Q: What does rMS-RPBEl give for ordered SnS1.5Te0.5 (P3m1, trigonal) (+3% uniaxial deformation along [1-100])?
A: The near-Fermi-level density of states (DOS, window half-width ≈ 0.2 eV) is 0.238 states/eV per atom.

Task: estimate the HSE result for hexagonal Ni3In.
Answer: near-Fermi-level density of states (DOS, window half-width ≈ 0.2 eV) 0.379 states/eV per atom, spin polarization around the Fermi energy -34.81 % and largest single-site spin moment (m_max) 0.668 Bohr magnetons

Q: What does AM05 give for Pd3Ni5 (P4/mmm, tetragonal)?
A: The near-Fermi-level density of states (DOS, window half-width ≈ 0.2 eV) is 1.681 states/eV per atom, the spin polarization around the Fermi energy is -76.40 % and the largest single-site spin moment (m_max) is 0.750 Bohr magnetons.

Task: estimate the v2-sregTM result for YbMnIn5 (P4/mmm, tetragonal) (remark: 4f moments left out).
Answer: near-Fermi-level density of states (DOS, window half-width ≈ 0.2 eV) 0.458 states/eV per atom and largest single-site spin moment (m_max) 3.366 Bohr magnetons

Task: estimate the DFT-LDA result for Ni3Pt4Cu (P4/mmm, tetragonal) (+3% uniaxial deformation along [001]).
Answer: near-Fermi-level density of states (DOS, window half-width ≈ 0.2 eV) 1.508 states/eV per atom, spin polarization around the Fermi energy -32.22 %, largest single-site spin moment (m_max) 0.599 Bohr magnetons, magnetocrystalline anisotropy energy E_MCA (positive favors an easy axis) 0.220 meV per atom, uniaxial magnetocrystalline anisotropy constant K_u (positive for easy axis) 2.776 MJ/m³ and atomic orbital magnetic moment (most magnetic element) 0.001 Bohr magnetons

Task: estimate the vdW-DF-cx result for Ni4Cd3Al (I4/mmm, tetragonal).
Answer: near-Fermi-level density of states (DOS, window half-width ≈ 0.2 eV) 0.593 states/eV per atom

Q: What does DFT-LDA give for Ti2GaC (R3m, rhombohedral) (-1% uniaxial deformation along [1-100])?
A: The near-Fermi-level density of states (DOS, window half-width ≈ 0.2 eV) is 0.337 states/eV per atom and the average band velocity magnitude at E_F is 4.245 10⁵ m/s.

Task: estimate the GGA-PBEsol result for CrNi3Al2 (Cmmm, orthorhombic).
Answer: near-Fermi-level density of states (DOS, window half-width ≈ 0.2 eV) 0.566 states/eV per atom, spin polarization around the Fermi energy -0.62 %, largest single-site spin moment (m_max) 2.493 Bohr magnetons, magnetocrystalline anisotropy energy E_MCA (positive favors an easy axis) 0.003 meV per atom, uniaxial magnetocrystalline anisotropy constant K_u (positive for easy axis) 0.040 MJ/m³ and atomic orbital magnetic moment (most magnetic element) -0.001 Bohr magnetons

Task: estimate the DFT-LDA result for CuSiS2Se (C2/m, monoclinic).
Answer: near-Fermi-level density of states (DOS, window half-width ≈ 0.2 eV) 0.572 states/eV per atom

Task: estimate the r2SCAN+D3(BJ)-ATM+SOC result for Nb5W2 (R-3m) (on the lattice of V5W2).
Answer: near-Fermi-level density of states (DOS, window half-width ≈ 0.2 eV) 0.657 states/eV per atom

Q: What does r2SCAN+D3(BJ) give for TiRh2Al5 (Cm) (-0.8% uniaxial strain along [001])?
A: The near-Fermi-level density of states (DOS, window half-width ≈ 0.2 eV) is 0.468 states/eV per atom, the energy difference ΔE with respect to the unstrained lattice is 0.493 meV per atom and the uniaxial stress (tension positive) is -1.419 GPa.

Task: estimate the LDA+U result for Zr4TiN5 (C2/m) (on the lattice of Zr4TiO5).
Answer: near-Fermi-level density of states (DOS, window half-width ≈ 0.2 eV) 0.369 states/eV per atom

Task: estimate the WC result for In4Bi (P-3m1).
Answer: near-Fermi-level density of states (DOS, window half-width ≈ 0.2 eV) 0.418 states/eV per atom

Task: estimate the GGA-PBEsol result for PuNi5 (P6/mmm, hexagonal).
Answer: near-Fermi-level density of states (DOS, window half-width ≈ 0.2 eV) 2.231 states/eV per atom, spin polarization around the Fermi energy 81.00 % and largest single-site spin moment (m_max) 4.772 Bohr magnetons

Q: What does r²SCAN give for Zr2WS2Se4 (P3m1, trigonal)?
A: The near-Fermi-level density of states (DOS, window half-width ≈ 0.2 eV) is 0.230 states/eV per atom.

Task: estimate the HSEsol+SOC result for W2PtAl3 (R-3m, rhombohedral) (in the Ta2PtAl3 lattice).
Answer: near-Fermi-level density of states (DOS, window half-width ≈ 0.2 eV) 0.381 states/eV per atom

Q: What does GGA-PBEsol give for Au2HgSnS2Te2 (Fmm2, orthorhombic)?
A: The near-Fermi-level density of states (DOS, window half-width ≈ 0.2 eV) is 0.173 states/eV per atom.

Q: What does r²SCAN give for V3Fe (Pm-3n, cubic)?
A: The near-Fermi-level density of states (DOS, window half-width ≈ 0.2 eV) is 0.760 states/eV per atom, the Hill shear modulus is 95.73 GPa, the VRH Young's modulus is 252.4 GPa, the second-order elastic constant C11 is 418.0 GPa, the second-order elastic constant C12 is 138.2 GPa and the second-order elastic constant C44 is 73.95 GPa.

Q: What does r²SCAN give for Y2AsTe (R-3m) (remark: doubtful)?
A: The near-Fermi-level density of states (DOS, window half-width ≈ 0.2 eV) is 0.373 states/eV per atom and the average band velocity magnitude at E_F is 6.140 10⁵ m/s.

Q: What does GGA-PBEsol give for TaNb2P3 (Immm, orthorhombic) (at 3 GPa)?
A: The near-Fermi-level density of states (DOS, window half-width ≈ 0.2 eV) is 0.630 states/eV per atom.

Task: estimate the GGA-PBEsol result for Au2GaAl2 (Cmc21, orthorhombic) (remark: doubtful).
Answer: near-Fermi-level density of states (DOS, window half-width ≈ 0.2 eV) 0.317 states/eV per atom

Task: estimate the r²SCAN result for Sc3TiSn2N2 (P3m1).
Answer: near-Fermi-level density of states (DOS, window half-width ≈ 0.2 eV) 0.384 states/eV per atom, Hill shear modulus 83.33 GPa, VRH Young's modulus 204.5 GPa, second-order elastic constant C11 237.3 GPa, second-order elastic constant C12 76.47 GPa and second-order elastic constant C13 61.39 GPa

Q: What does r²SCAN give for ScRh4In3 (R-3m)?
A: The near-Fermi-level density of states (DOS, window half-width ≈ 0.2 eV) is 0.485 states/eV per atom, the Hill shear modulus is 59.87 GPa, the VRH Young's modulus is 160.6 GPa, the second-order elastic constant C11 is 266.5 GPa, the second-order elastic constant C12 is 127.8 GPa and the second-order elastic constant C13 is 106.6 GPa.

Q: What does GGA-PBEsol give for Ba2Pt2Pd2As3 (I-4m2, tetragonal) (in the Ba2Pt2Pd2P3 lattice) (remark: doubtful)?
A: The near-Fermi-level density of states (DOS, window half-width ≈ 0.2 eV) is 0.404 states/eV per atom.